Calculated properties

- tetragonal Ba4OPd2 (I4/mmm): r2SCAN meta-GGA mean Ba Bader volume 29.9 Å^3, mean Pd Bader volume 44.5 Å^3, mean O Bader volume 15.8 Å^3
- triclinic AlInSe3TeZn (P1): r2SCAN+rVV10 shifted to the HSE06 gap n(0) 2.61, ε∞ 6.84, real part of the complex refractive index at 589 nm 2.89, long-wavelength birefringence 0.076, birefringence at a wavelength of 589 nm 0.194, lowest photon energy with direct absorption coefficient α_dir ≥ 1 μm⁻¹ 2.29 eV